Computed values

* Hf3ZrRu4 (Pmmm), neutral H interstitial, 32-atom cell, from the pure elements: PET-OMat-S (machine-learned potential) defect formation enthalpy ΔHf 0.2 eV